{"formula": "Zn3Se2Te", "sg": "#25", "xc": "rVV10", "remark": "doubtful: it includes the strain energy of another functional's geometry", "E_form [eV per atom]": -0.56}
{"formula": "ZnSnTeO6", "sg": "#149", "xc": "PBEsol", "E_form [eV per atom]": -1.30}
{"formula": "KInSe", "sg": "#63", "xc": "PET-OMat-S (machine-learned potential)", "E_form [eV per atom]": -0.58}
{"formula": "BeHg4S3Te2", "sg": "#160", "xc": "r2SCAN+rVV10", "E_form [eV per atom]": -0.24}